DFT results

Calculations on orthorhombic In₂Ga₂N₃Sb (#38) with MN15-L (remark: doubtful) yield an average DOS within approximately ±0.2 eV of the Fermi level of 0.148 states/eV per atom.
Calculations on tetragonal Pb₂Fe₂OS₂F₂ (#139) ((001) biaxial strain, ε = -2%) with r2SCAN meta-GGA yield a unit-cell edge length a of 3.913 angstrom, a unit cell dimension c of 19.03 angstrom, a mass density of 7.343 g/cm^3, a mean NN distance of 2.345 angstrom, a shortest O–neighbor distance in the first coordination shell of 1.956 angstrom and a largest O–ligand distance in the first coordination shell of 1.956 angstrom.
With RPA@r2SCAN, we obtain for WNi2Al (P4/mmm) an enthalpy of formation of -0.2 eV per atom.
Calculations on tetragonal MoRu₃Si₂ (#123) with PET-OMAD-S (machine-learned potential) yield a lowest optical-branch frequency at the BZ center (negative for an imaginary mode) of 91.31 1/cm.